DFT results

Within PBE, the neutral point defect Mo_W in MoWSi4 (No. 67) (36-atom cell, from the pure elements) (remark: doubtful: it includes the strain energy of another functional's geometry) is found to have a defect formation energy of -0.33 eV.
Within PBE, the neutral point defect V_Al in AlBN2 (No. 115) (under -1.2% of biaxial strain in the (001) plane, 64-atom cell, from the pure elements) (remark: doubtful: it includes the strain energy of another functional's geometry) is found to have a defect formation energy of 5.92 eV.
The (010) facet of Sn2Ge2SeTe3 (No. 8) (6.5 Å film) was studied in PBE, where its theoretical band gap equals 0.64 eV.
Al3GaSc2N6 (No. 12) was studied in PBEsol (remark: doubtful: it includes the strain energy of another functional's geometry), where its energy of formation equals -1.26 eV/atom.
The point defect Zn_Co in skutterudite cobalt triphosphide (25% Zn) was studied in r²SCAN (remark: doubtful), where its density of states within about 0.4 eV of the Fermi level equals 0.227 states/eV per atom.
Within MACE-MPA-0+D3(BJ) (machine-learned potential), the (0001) facet of β-trigermanium tetranitride (No. 176) (7.8 Å film) is found to have a surface energy of 2.08 J/m2.
Within PET-OMat-S (machine-learned potential), PdPtFe2 (No. 47) is found to have an energy of formation of -0.15 eV/atom.
Within LDA, the (110) facet of NiPdSi2 (No. 25) (9.1 Å film) is found to have a theoretical band gap of 0.00 eV.